Calculations on SrLaZnRuO6 (space group Pc) with HSE06 yield a narrowing of the HSE06 gap on aligning the spins of 0.24 eV and a HSE06 gap with parallel spins of 2.37 eV.